DFT results

crystal, symmetry, case, functional, result
(110)-oriented BaPt₂Sb₂ surface, C2/m, 9.5 Å thick film, r2SCAN, density of states within about 0.2 eV of the Fermi level 0.498 states/eV per atom
La2Pd2Ge, P4/mbm, -, r2SCAN+D3(BJ)-ATM, density of states within about 0.2 eV of the Fermi level 0.569 states/eV per atom
BaMgGa3, I-4m2, "(100) surface, 13.5 Å film", HSE06, density of states within about 0.2 eV of the Fermi level 0.377 states/eV per atom
Zr3VIn2C2, P3m1, -, HSE06, density of states within about 0.2 eV of the Fermi level 0.261 states/eV per atom
Sc₂Ni₂Si, Immm, -, PBEsol, density of states within about 0.2 eV of the Fermi level 0.799 states/eV per atom; shear modulus (Hill average) 48.91 GPa; Young's modulus (Hill average) 130.7 GPa; Poisson's ratio (Hill average) 0.336; longitudinal speed of sound in a polycrystal 6.162 km/s; transverse speed of sound in a polycrystal 3.061 km/s
Ir₂NiGe₄, -, "(001) film, ca. 11 Å thick, in the ordered crystal's own setting, outermost Ir sites occupied by Co", optB88-vdW, density of states within about 0.2 eV of the Fermi level 0.625 states/eV per atom
HfAg, P4/nmm, -, HSE06, density of states within about 0.2 eV of the Fermi level 0.448 states/eV per atom; mean Fermi velocity 5.303 10⁵ m/s
Ag₂CrBr₆, R-3, -, rev-vdW-DF2, density of states within about 0.2 eV of the Fermi level 0.899 states/eV per atom; spin polarisation near the Fermi level 42.38 %; largest spin moment on one atom 2.813 μB